tantalum nitride (TaN) (P$\bar{6}$m2), cleavage through a sheet of S on N sites in the (10-10) plane, WC-type structure, 2.95 S per nm² or 1 per 4 primitive cells of the plane, neutral cell, cut between atomic planes 1.70 Å apart, with N outermost on one side and Ta on the other / r²SCAN+rVV10 on r²SCAN geometries (remark: not checked against measurements; r2SCAN probably overstates the clean faces' magnetism; the clean faces are a reconstruction, which may need heat to form) / segregation energy per S atom from the bulk to the relaxed fracture surface (negative for an embrittler) -3.64 eV / relative change in relaxed work of separation with respect to the pure crystal -34.9 % / ideal work of separation to form two relaxed surfaces 3.21 J/m²